Computed values

MgZnGa2Al2O8 (Imm2) by B3PW91 (remark: doubtful: it includes the strain energy of another functional's geometry) → energy of mixing ΔE_mix (reference states: MgGaAlO4 and ZnGaAlO4, both in space group Imma) -1.393 meV/atom